Crystal  Case  Method  Remark  +1/0 CTL relative to the Si0.75Ge0.25 VBM [eV]
an O vacancy near the interface of SiO2 on Si0.75Ge0.25(001) strained to Si  2.7 Å into the amorphous SiO2 from interface 1, at a site bonded to 2 Si  TASK  one site in one model; one charge is only metastable; the same calculation in HSE06 missed its lab check  -3.30